Simulation summary

PBE0-D3(BJ) predicts that the gas-phase reaction GaBr2 → GaBr + Br has a Ga-Br distance to the leaving ligand in the reactant of 2.308 Å, a total Wiberg-Mayer bond order to the leaving ligand of 1.10, a relaxed force constant of the bond that breaks of 168 N/m, a Bader charge on the leaving ligand in the reactant of -0.48 e and an electronic dissociation energy to unrelaxed fragments of 177 kJ/mol.